| compound | case | method | remark | result |
|---|---|---|---|---|
| Ge(110), with one H on each top Ge atom, after replacing 8.8 H per nm² by Cl | reaction H(surface) + 1/2 Cl2(g) → Cl(surface) + 1/2 H2(g), 1.36 nm² cell | r2SCAN+rVV10 | this method missed its lab check on metals | average reaction energy from zero to this coverage -1.45 eV |
| clean 4H-SiC(11-20) after uptake of 3.7 HF/nm² | reaction HF(g) → HF(surface, split or whole), 1.07 nm² slab cell | RPBE//r2SCAN+rVV10 | r2SCAN+rVV10 missed its lab check on metals | average reaction energy from zero to this coverage -3.43 eV; average reaction energy from 0.9 per nm² to this coverage -3.48 eV |